Q: What does B3LYP-D4/C-PCM give for the second TS in the Y-O bond-breaking reaction of the Y₂O₃ model cluster Y(OH)F(H₂O)-OY(OH)₂(H₂O) with HF₂⁻(aq) (3 further explicit waters, etchant at 1 mol/L, a path on which the metal first binds the new group; at this point: Y-F forms)?
A: The bond angle between the attacking and departing groups is 71 degrees.